{"compound": "5-atom indium nucleus on the clean TaC(100) surface", "system": "no chemical reaction with the support", "method": "r2SCAN+rVV10", "remark": "this method missed its lab check", "relative energy of the upright or heaped isomer with respect to the flat-lying isomer [eV]": 0.33}
{"compound": "fluorinated bixbyite In2O3(111), with 10.1 F per nm²", "system": "recoil ejection of F from the surface, momentum imparted along the outward normal to the topmost atom, F, held to the surface by 1 F-In bond, 1.78 nm² surface cell at 0 K", "method": "r2SCAN+rVV10 on r2SCAN geometries", "remark": "not checked against measurements", "ΔE for removal of neutral F to infinity (all atoms frozen) [eV]": 4.35}
{"compound": "second intermediate minimum on the reaction path for Si–N bond rupture by H2O with NH3 assistance in the water-solvated SiN_x model cluster Si(NHSiH3)(OH)2-NHSiH3", "system": "3 further explicit waters, etchant at 1 mol/L, associative path; at this point: adduct", "method": "ωB97M-V/SMD//B3LYP-D4", "bond order (Wiberg) of the Si–N linkage to the departing fragment": 0.31, "IAO partial charge of the central Si [e]": 1.80, "q_IAO(leaving N) [e]": -0.94}
{"compound": "monoclinic hafnium dioxide", "system": "La-Zr pair (La_{Hf}–Zr_{Hf}), total magnetization (μB): 1 for q = 0, 0 for q = -1", "method": "HSE06", "remark": "such barriers missed their lab check, and real ones can be far lower", "classical electron trapping barrier from configuration-coordinate potential energy curves, defect charge 0 before capture [eV]": 1.42}
{"compound": "m-zirconium oxide", "system": "C-Ge pair (C_{O}–Ge_{Zr}), charge -1, spin 1/2, on the O site with 4 Zr at a mean 2.21 Å, about C1 symmetry, nucleus: Zr with 6 O at 2.02 to 2.34 Å and 1 C at 2.32 Å, 2.32 Å from the atom with the most spin", "method": "r2SCAN on HSE06 geometries", "remark": "this charge is never the stable one", "⁹¹Zr nuclear quadrupole coupling constant (NQCC) [MHz]": -34.9, "atomic spin population (Voronoi partitioning) [electrons]": 0.017}
{"compound": "oxygen vacancy in amorphous In–Ga–Zn–O (In:Ga:Zn = 5:1:3)", "system": "n = 21 electron-trap sites, E_F = E_CBM", "method": "r2SCAN", "remark": "a learned potential made the glass; not checked against measurements", "percentage of sites favoring the +2 charge state energetically [%]": 100}
{"compound": "ordered Hf0.5Zr0.5O2", "space_group": "No. 7", "system": "Mg-vacancy pair (Mg_{Hf}–V_{O}), ordered phase of the alloy, minimum-energy defect configuration at each q", "method": "HSE06", "remark": "not checked against measurements", "relaxation volume in charge state -2 with the Fermi level at the valence band maximum [Å3]": -1.0, "relaxation volume (charge state -2, electron reservoir at the CBM) [Å3]": -4.5, "strain derivative of the defect formation energy, dE_f/dε, for biaxial tension in the (001) plane, q = -2, E_F at the VBM [meV/%]": 14, "linear coefficient of E_f(ε) for uniaxial stress in the [100] direction, ε > 0 in tension, charge state -2, ε_F at the VBM [meV/%]": 48}
{"compound": "galena (lead sulphide)", "system": "P at an interstitial site", "method": "DD-RSH-CAM", "remark": "a lower state may be missing; a further charge may be stable; this method missed its lab check", "maximum stable charge state [e]": 3, "q_min (lowest stable charge state) [e]": -1}
{"compound": "bare Mo(110)", "system": "band of the in-plane vibration of H bonded to three Mo (the lower in wavenumber of 2 such; one mode per cell) at the reacting site after the step SiHMe3 → SiMe3* + H*, 1.1 nm² cell", "method": "rev-vdW-DF2", "remark": "not checked against measurements; the product may have lower forms", "infrared intensity per cell for polarization perpendicular to the surface [km/mol]": 0.0}
{"compound": "(0001)-oriented AlN with OH (θ = 0.75) and H2O (θ = 0.25) preadsorbed on separate top Al atoms, plus HF adsorbed at an areal density of 6.0 × 10¹⁴ cm⁻²", "system": "removal of one surface atom as AlF3(g), 1.00 nm² slab cell", "method": "HSE06//r2SCAN+rVV10", "remark": "not checked against measurements; a rebuilt layer, which a real surface needn't reach; an upper bound; the polar slab has an unscreened field; the starting surface has a lower form", "E_removal (easiest site found, any ligands from the surface) [eV]": 3.74}
{"compound": "ZB indium monophosphide", "system": "P-H pair (P_{In}–H_{i}), charge +1, atom: P with 3 P at 2.26 Å, part of the defect", "method": "PBEsol ΔSCF on r2SCAN geometries", "remark": "such values missed their lab check, which had only other elements; one k-point can split like atoms by about 0.3 eV", "P 2p core-level binding energy shift from the defect-free crystal [eV]": 1.90}
{"compound": "reaction CHCHCHC* + O* → CCHCHC* + OH* on the Pt(111) surface", "method": "harmonic transition-state theory on optB88-vdW//rev-vdW-DF2", "remark": "the same calculation in rev-vdW-DF2 missed its lab check on barriers", "log10 of the forward rate constant in s⁻¹ at 200 °C, per site at unit coverages": -1.9, "log10 of the forward rate constant in s⁻¹ at 300 °C, per site at unit coverages": 0.7, "log10 of the forward rate constant in s⁻¹ at 400 °C, per site at unit coverages": 2.5, "log10 of the backward rate constant in site⁻¹ s⁻¹ at 300 °C and unit coverages": 0.9}
{"compound": "amorphous SiO2 with 1.4 free OH per nm²", "system": "etch step (*O)SiF3 + HF(g) + HF(g) → *OH + HF(g) + SiF4(g) (HF breaking the last Si-O back bond, with a second HF as the proton's relay; once the site has reacted with 2 HF), at the Si that starts bonded to F at 1.56, F at 1.57, F at 1.58 and O at 1.59 Å, whose 1.59 Å bond breaks, 1.45 nm² cell", "method": "r2SCAN+rVV10", "remark": "one patch of a glass that a learned potential made; one site of one small amorphous model; the surface is metastable, as it has a lower form", "highest occupied energy level of the slab relative to vacuum after the reaction step and removal of any gaseous product [eV]": -7.82, "bottom of the slab's unoccupied states relative to vacuum at the end of the step, with any evolved gas removed [eV]": -1.88, "change in perpendicular dipole moment per cell from the starting surface to the end of the step (positive towards the vacuum, any evolved gas removed) [e Å]": 0.45}
{"compound": "prereaction complex for the ligand exchange Al(C2H5)2Cl(g) + Zn(C2H5)2(g) → Al(C2H5)3(g) + Zn(C2H5)Cl(g)", "system": "S = 0", "method": "ωB97X-D3(BJ)", "Zn-Cl internuclear distance for the bond formed in going from reactants to products [angstrom]": 4.21, "Mayer bond order of the Zn–Cl bond formed in the reaction": 0.00}
{"compound": "Ru (elemental ruthenium)", "space_group": "No. 194", "system": "randomly distributed substitutional Cu on Ru sites, 3.1 for every 100 atomic sites of the perfect crystal", "method": "r2SCAN on PBEsol geometries", "rough proportion of the projected density of states (PDOS) at the Fermi energy due to ruthenium [%]": 98, "rough proportion of the projected density of states (PDOS) at the Fermi energy due to copper [%]": 2}
{"compound": "Ni(CH2CHCH2)2_ad → Ni(CH2CHCH2)_ad + CH2CHCH2_ad on H-precovered NiSi2(111) (Si-term., 7.8 H_ad/nm²)", "system": "slab cell with a surface area of 1.15 nm²", "method": "RPBE//rev-vdW-DF2", "apparent activation energy relative to the gas-phase reactant [eV]": 0.25, "difference in gas-referenced transition-state energy between the covered and clean surfaces (covered − clean) [eV]": 1.69}
{"compound": "CoSi2 (cobalt disilicide)", "space_group": "No. 225", "system": "substitutional Y on the Co site", "method": "r2SCAN", "remark": "not checked against measurements", "dissolution energy of Y with elemental bulk Y and Co as reference states [eV]": 3.91}
{"compound": "4H-SiC", "space_group": "P63mc", "system": "vanadium (V, which isn't a vacancy) on Si's site, 4H polytype, charge -1, spin 1, on the quasi-cubic site of Si, about C3v symmetry, nucleus: C with 3 Si at 1.85 Å and 1 V at 2.06 Å, 2.06 Å from the atom with the most spin", "method": "DD-PBE0 on HSE06 geometries", "A_iso(¹³C) [MHz]": -13.1, "dipolar part of the ¹³C hyperfine interaction, (A∥ − A_iso)/2 [MHz]": 0.60, "atomic spin population (Voronoi partitioning) [electrons]": 0.005}
{"compound": "CHOH(a) → CH(a) + OH(a) at the Al-terminated NiAl(100) surface", "method": "RPBE//rev-vdW-DF2", "remark": "not checked against measurements", "reaction energy E_rxn, non-interacting separate adsorbates [eV]": -2.13}
{"compound": "the reaction HCHO* → CH2* + O* on Ir(111) precovered with 7.8 Cl per nm²", "system": "1.03 nm² cell", "method": "harmonic transition-state theory on r2SCAN+rVV10//rev-vdW-DF2", "remark": "the same calculation in rev-vdW-DF2 missed its lab check on clean surfaces' barriers; the barrier may be too high, as the path starts above the reactants' lowest state; the search may have missed a lower arrangement of the layer; a lower path, on which other bonds change too, may exist", "common logarithm of the reaction probability per surface collision from the gas phase at 300 °C, layer blocking not included": -20.6}
{"compound": "clean Si(001)-2×1", "system": "band of the Ge-H stretch of GeH bonded to three Si (one mode per cell) at the reacting site after the step H2O(g) → OH* + H* (at neighbouring atoms of two dimers in one row (bare Ge and bare Ge)), 2.4 nm² cell", "method": "PBEsol", "remark": "not checked against measurements; the product may have lower forms", "infrared intensity per cell for polarization perpendicular to the surface [km/mol]": 14}
{"compound": "alpha-aluminium oxide", "system": "Ge-Zn pair (Ge_{Al}–Zn_{Al}), charge +1, spin 1/2, about C1 symmetry, nucleus: Ge with 6 O at 1.81 to 1.96 Å, part of the defect, 3.22 Å from the atom with the most spin", "method": "r2SCAN on HSE06 geometries", "remark": "the isotropic part lacks core polarization", "isotropic ⁷³Ge hyperfine constant [MHz]": 1.04, "anisotropic ⁷³Ge hyperfine coupling constant b (A∥ = a + 2b) [MHz]": -0.04}
{"compound": "BaTiO3-based perovskite alloy with 1 Bi on the Ba sublattice and 1 Sc on the Ti sublattice per 8 formula units", "system": "stress-free crystal modeled by one SQS with R3m symmetry, pseudocubic lattice constants a ≤ b ≤ c", "method": "PBEsol on r2SCAN+rVV10 geometries", "remark": "this method missed its lab check", "ion-clamped dielectric constant in the a direction": 5.79, "ε_∞ (E ∥ b)": 5.79, "high-frequency dielectric constant along c": 5.79}
{"compound": "water-mediated scission of the Si–O bond in the silicon model cluster SiH(SiH3)2–OH in the aqueous phase", "system": "+3 explicit H2O, pure H2O, associative", "method": "r2SCAN-D4/SMD//B3LYP-D4", "remark": "this method missed its lab check", "free energy of the pre-reaction complex with respect to the isolated reactants at 25 °C [kJ mol⁻¹]": 8.8, "Gibbs free energy at 25 °C of adduct intermediate Int1 referenced to the infinitely separated reactants [kJ mol⁻¹]": 80.8, "Gibbs energy ΔG of the 2nd intermediate (addition complex) relative to the infinitely separated reactants at 25 °C [kJ mol⁻¹]": 78.8, "ΔG(TS3, Si–O cleavage) vs. separated reactants at 25 °C [kJ mol⁻¹]": 82.2, "Gibbs free energy change from the separated reactants to the product complex at 25 °C [kJ mol⁻¹]": 8.9}